DFT results

According to PBEsol on r2SCAN geometries, ruthenium impurity atoms dissolved in NbSi₂ (niobium silicide) (space group P6₂22) (chemical potentials bounded by the elemental phases or spontaneous vacancy formation, competing compounds not considered) (remark: not checked against measurements) has an activation energy for interstitial diffusion at equilibrium under Nb-rich conditions, referenced to the most stable site of 3.59 eV and an activation energy for interstitial diffusion at equilibrium under Si-rich conditions, referenced to the most stable site of 5.57 eV.
At the PBEsol on r2SCAN geometries level, manganese impurity atoms dissolved in V₂N (vanadium nitride) (space group P3̄1m) (chemical potentials bounded by the elemental phases or spontaneous vacancy formation, competing compounds not considered) (remark: not checked against measurements; this route is in doubt) shows an activation energy for interstitial diffusion at equilibrium under V-rich conditions, referenced to the most stable site of 3.78 eV and an activation energy for interstitial diffusion at equilibrium under N-rich conditions, referenced to the most stable site of 5.47 eV.
At the RPBE on r2SCAN geometries level, palladium impurity atoms dissolved in TiC (titanium carbide) (space group Fm3̄m) (chemical potentials bounded by the elemental phases or spontaneous vacancy formation, competing compounds not considered) (remark: not checked against measurements) shows an activation energy for interstitial diffusion at equilibrium under Ti-rich conditions, referenced to the most stable site of 5.49 eV and an activation energy for interstitial diffusion at equilibrium under C-rich conditions, referenced to the most stable site of 5.99 eV.
At the optB86b-vdW on r2SCAN geometries level, platinum impurity atoms dissolved in HfC (hafnium carbide) (space group Fm3̄m) (chemical potentials bounded by the elemental phases or spontaneous vacancy formation, competing compounds not considered) (remark: not checked against measurements) shows an activation energy for interstitial diffusion at equilibrium under Hf-rich conditions, referenced to the most stable site of 7.04 eV and an activation energy for interstitial diffusion at equilibrium under C-rich conditions, referenced to the most stable site of 6.61 eV.